Formula & Symmetry & System & observed & Method & Calculated energy band gap [eV] \\
\hline
PdBi & P2$_1$/c, No. 14 & - & PdBi (orthorhombic, Cmc21): band gap 0 eV (a metal, no gap) & revPBE & 0.00 \\
NbIr$_2$RuO$_8$ & Imm2, No. 44 & +1.5% shear, axes [100] and [010] & - & PBEsol & 0.00 \\
ordered Zr$_{0.5}$Ti$_{0.5}$N & P4/mmm, No. 123 & - & - & HSEsol & 0.00 \\
Te$_2$MoS$_9$ & Cmmm, No. 65 & - & - & HSE06 & 0.00 \\
TaNb$_2$ZrN$_4$ & Cm, No. 8 & - & - & PBE & 0.00 \\
WNbS$_3$Te & P3m1, No. 156 & under biaxial strain of -1.5% in the (0001) plane & - & LDA & 0.00 \\
SnSSe & - & 2D sheet, in the PtSSe lattice & - & PBEsol & 0.78 \\
TiAu3Al8 & C222 & - & - & WC & 0.00 \\
Al2TaNbN4O2 & P1 & +2% biaxial strain in the (001) plane & - & HSE06@PBE & 4.20 \\
silver indium diselenide & P4/nmm, No. 129 & under biaxial strain of +1.5% in the (001) plane & unstrained AgInSe2 (chalcopyrite, I-42d): band gap 1.24 eV (300 K) & PBEsol & 0.00 \\
Zn$_3$Mg$_3$SSe$_5$ & Cm, No. 8 & under biaxial strain of +1.5% in the (001) plane & - & rSCAN & 2.10 \\
GeSiO4 & Cmmm & -1.5% uniaxial strain along [100] & - & PBE0@PBE & 5.89 \\